Computed values

Pd<sub>3</sub>PtSi<sub>2</sub> (space group I-42d, tetragonal) / MACE-MPA-0 (machine-learned potential) / bulk modulus 151 GPa
YSc<sub>2</sub>In<sub>3</sub> (space group P4/mmm, tetragonal) / DFT (PBEsol) / bulk modulus 70 GPa
ZnTlInSnP<sub>4</sub> (space group I-4, tetragonal) / DFT (PBEsol) / bulk modulus 66 GPa
La<sub>3</sub>ZnAl<sub>3</sub>Si<sub>2</sub> (space group P-62m, hexagonal) / PET-OMat-S (machine-learned potential) / bulk modulus 68 GPa
Sn<sub>2</sub>Ge<sub>2</sub>STe<sub>3</sub> (space group R3m, rhombohedral) / DFT (PBEsol) / bulk modulus 43 GPa
Sc<sub>3</sub>GaN (space group Pm-3m, cubic) / DFT (PBEsol) / bulk modulus 120 GPa
SrAl2S4 (space group I422) / DFT (PBEsol) / bulk modulus 40 GPa
Cd5ZnS2Te4 (space group P3m1) / Stillinger-Weber (force field) / bulk modulus 49 GPa
CaLiBi (space group I4/mmm, tetragonal) / DFT (PBEsol) / bulk modulus 33 GPa
In<sub>3</sub>BP<sub>3</sub>Sb (space group Amm2, orthorhombic) / HSE06 hybrid DFT / bulk modulus 72 GPa
Mg<sub>2</sub>SeTe (space group I-42d, tetragonal) / r2SCAN meta-GGA / bulk modulus 44 GPa
BaZn2GeSi (space group I4mm) / SevenNet-0 (machine-learned potential) / bulk modulus 52 GPa